{"compound": "Hg3ZnSe2Te2", "space_group": "R3m, No. 160", "system": "neutral mercury-on-selenium antisite (HgSe) (next to 1 Hg and 3 Zn), 32-atom cell", "method": "r2SCAN meta-GGA", "computed width of the largest electronic gap close to EF [eV]": 0.247, "computed electronic gap between occupied and empty levels [eV]": 0.247}
{"compound": "Ga3Al4P6As", "space_group": "R3m, No. 160", "system": "neutral aluminum-on-gallium antisite (AlGa) (next to 1 As and 3 P), 42-atom cell", "method": "HSEsol", "computed width of the largest electronic gap close to EF [eV]": 1.731, "computed electronic gap between occupied and empty levels [eV]": 1.731}
{"compound": "LiNbO3-type zinc metastannate", "method": "LC-ωPBE", "computed width of the largest electronic gap close to EF [eV]": 8.489, "computed electronic gap between occupied and empty levels [eV]": 8.489, "observed": "band gap 3.4 eV"}
{"compound": "niobia", "space_group": "P-1, No. 2", "method": "r2SCANh", "computed width of the largest electronic gap close to EF [eV]": 3.537, "computed electronic gap between occupied and empty levels [eV]": 3.537, "observed": "Nb2O5 (amorphous): band gap 3.4 eV"}